trigonal HgSbAs (space group P3m1, No. 156), Bi_Sb center, on 1 of 9 sublattice sites by HSE (remark: doubtful: it relaxed to a cell whose proportions differ from the given one's by over 8%) -> substitution energy E_sub 0.00 eV
orthorhombic Ca3InGa(001) slab (space group Cmcm, No. 63), 7.9 Å thick layer by MACE-MPA-0 (machine-learned potential) -> surface energy 0.56 J/m^2
triclinic Ag4Ga4Se3S5 (space group P1, No. 1) by HSE -> calculated electronic band gap 2.04 eV
orthorhombic Ca8BiSbTe4Br2 (space group C222, No. 21) by WC -> hole conductivity effective mass (directional harmonic mean) 0.267 mₑ
orthorhombic Sc3InCr2O12 (space group Amm2, No. 38) by DD-r2SCANH -> E_onset (α = 10 μm⁻¹) 4.136 eV, reflectivity R(λ = 589 nm) 15.39 %, n at 589 nm 2.291, optical extinction coefficient at a wavelength of 589 nm 0.000, n at 193 nm 1.920, optical extinction coefficient at a wavelength of 193 nm 0.981
cubic W3Pd (space group Pm-3n, No. 223) by PET-OMat-S (machine-learned potential) -> B0 259 GPa
scheelite-type LiScF4 by r2SCANh -> calculated largest gap near EF 8.263 eV, calculated occupied-unoccupied gap 8.263 eV
B2 VRu (space group Pm-3m, No. 221), K_V center, on 1 of 16 sublattice sites by MACE-MPA-0 (machine-learned potential) -> substitution energy E_sub 4.49 eV
ZnCr2Te4 (space group Fd-3m), neutral Zn-on-Cr antisite, 28-atom cell, from the pure elements by vdW-DF2 (remark: doubtful: it includes the strain energy of another functional's geometry) -> formation energy 0.51 eV
orthorhombic K2LiInAs2 (space group Cmce, No. 64) by HSE -> calculated smallest direct gap 1.362 eV
tetragonal GaAl4As4Sb(100) slab (space group I-4m2, No. 119), 6.1 Å thick layer by r2SCAN+rVV10 (remark: doubtful: it includes the strain energy of another functional's geometry) -> surface energy 0.93 J/m^2
trigonal Sn4S3Se2Te3 (space group P3m1, No. 156), neutral S_Sn center (site 1 of 4), 36-atom supercell, referenced to the pure elements by r2SCAN+SOC (remark: doubtful: it includes the strain energy of another functional's geometry) -> formation energy 1.34 eV